ligand-exchange equilibrium [Si(OH)$_{4}$] + C$_{6}$H$_{5}$NO$_{2}$ ⇌ [Si(C$_{6}$H$_{4}$NO$_{2}$)(OH)$_{3}$] + H$_{2}$O in water, ligand, in any protonation state: picolinate / ωB97M-V/SMD//B3LYP-D4 with 12 explicit outer waters plus a DLPNO-CCSD(T) correction found without them (remark: not checked against measurements, and ωB97M-V/SMD's mean absolute error on binding constants is 1.8 log units) / logarithm of the equilibrium constant (log_10 K) at 25 °C -4.9
[TiO(C$_{2}$O$_{4}$)(OH)$_{2}$]²⁻(aq) + C$_{2}$H$_{2}$O$_{4}$(aq) ⇌ [Ti(C$_{2}$O$_{4}$)$_{2}$(OH)$_{2}$]²⁻(aq) + H$_{2}$O, ligand, in any protonation state: oxalate / ωB97M-V/C-PCM//B3LYP-D4 with no outer waters (remark: not checked against measurements, and ωB97M-V/SMD's mean absolute error on binding constants is 8.1 log units) / logarithm of the equilibrium constant (log_10 K) at 25 °C 20.5
aqueous equilibrium [CrO3F]⁻ + HF ⇌ [CrO2F2(OH)]⁻ / PBE0-D3(BJ)/SMD//B3LYP-D4 with 12 explicit outer waters (remark: not checked against measurements, and ωB97M-V/SMD's mean absolute error on binding constants is 1.8 log units) / logarithm of the equilibrium constant (log_10 K) at 25 °C -14.3
aqueous equilibrium [TaO(OH)4(H2O)]⁻ + C4H6O6 ⇌ [Ta(C4H3O6)(OH)3]⁻ + 3 H2O, ligand, in any protonation state: L-tartrate / ωB97M-V/C-PCM//B3LYP-D4 with no outer waters (remark: not checked against measurements, and ωB97M-V/SMD's mean absolute error on binding constants is 8.1 log units) / logarithm of the equilibrium constant (log_10 K) at 25 °C 20.7
aqueous equilibrium [Zr(OH)2(H2O)6]²⁺ + Cl⁻ + H⁺ ⇌ [ZrCl(OH)(H2O)6]²⁺ + H2O / LC-ωPBE-D3(BJ)/SMD//B3LYP-D4 with no outer waters and a literature proton hydration energy (remark: not checked against measurements, and ωB97M-V/SMD's mean absolute error on binding constants is 8.1 log units) / logarithm of the equilibrium constant (log_10 K) at 25 °C 8.0
ligand-exchange equilibrium [Sn(OH)$_{4}$(H$_{2}$O)$_{2}$] + C$_{2}$H$_{4}$O$_{2}$ ⇌ [Sn(C$_{2}$H$_{3}$O$_{2}$)(OH)$_{3}$(H$_{2}$O)$_{2}$] + H$_{2}$O in water, ligand, in any protonation state: acetate / LC-ωPBE-D3(BJ)/SMD//B3LYP-D4 with no outer waters (remark: not checked against measurements, and ωB97M-V/SMD's mean absolute error on binding constants is 8.1 log units) / logarithm of the equilibrium constant (log_10 K) at 25 °C 2.2
the aqueous equilibrium [Si(OH)4] + C2H5NO2 ⇌ [Si(C2H4NO2)(OH)3] + H2O, ligand, in any protonation state: glycinate / ωB97M-V/C-PCM//B3LYP-D4 with no outer waters (remark: not checked against measurements, and ωB97M-V/SMD's mean absolute error on binding constants is 8.1 log units) / logarithm of the equilibrium constant (log_10 K) at 25 °C -2.5
the aqueous equilibrium [MoO2(OH)2(H2O)] + C2H6O2 ⇌ [MoO2(C2H5O2)(OH)(H2O)] + H2O, ligand, in any protonation state: ethylene glycol / r²SCAN-D4/SMD//B3LYP-D4 with no outer waters (remark: not checked against measurements, and ωB97M-V/SMD's mean absolute error on binding constants is 8.1 log units) / logarithm of the equilibrium constant (log_10 K) at 25 °C 2.3
aqueous equilibrium [NbO(OH)4(H2O)]⁻ + H3PO4 ⇌ [NbO(HPO4)(OH)2(H2O)]⁻ + 2 H2O, ligand, in any protonation state: phosphate / LC-ωPBE-D3(BJ)/SMD//B3LYP-D4 with no outer waters (remark: not checked against measurements, and ωB97M-V/SMD's mean absolute error on binding constants is 8.1 log units) / logarithm of the equilibrium constant (log_10 K) at 25 °C 15.1
the aqueous equilibrium [Ge(OH)6]²⁻ + C6H6O2 ⇌ [Ge(C6H4O2)(OH)4]²⁻ + 2 H2O, ligand, in any protonation state: catecholate / ωB97M-V/SMD//B3LYP-D4 with no outer waters (remark: not checked against measurements, and ωB97M-V/SMD's mean absolute error on binding constants is 8.1 log units) / logarithm of the equilibrium constant (log_10 K) at 25 °C 13.1 / standard Gibbs free energy change for the reaction at 25 °C -74.7 kJ/mol
reaction [Ti(OH)$_{4}$(H$_{2}$O)$_{2}$] + C$_{7}$H$_{5}$NO$_{4}$ ⇌ [TiO(C$_{7}$H$_{3}$NO$_{4}$)(H$_{2}$O)$_{3}$] + 2 H$_{2}$O in aqueous solution, ligand, in any protonation state: dipicolinate / PBE0-D3(BJ)/SMD//B3LYP-D4 with no outer waters (remark: not checked against measurements, and ωB97M-V/SMD's mean absolute error on binding constants is 8.1 log units) / logarithm of the equilibrium constant (log_10 K) at 25 °C 14.9
reaction [Ti(OH)$_{4}$(H$_{2}$O)$_{2}$] + C$_{2}$H$_{8}$O$_{7}$P$_{2}$ ⇌ [TiO(C$_{2}$H$_{6}$O$_{7}$P$_{2}$)(H$_{2}$O)$_{3}$] + 2 H$_{2}$O in aqueous solution, ligand, in any protonation state: 1-hydroxyethane-1,1-diphosphonate / ωB97M-V/SMD//B3LYP-D4 with 12 explicit outer waters (remark: not checked against measurements, and ωB97M-V/SMD's mean absolute error on binding constants is 1.8 log units) / logarithm of the equilibrium constant (log_10 K) at 25 °C 14.0 / standard Gibbs free energy change for the reaction at 25 °C -79.6 kJ/mol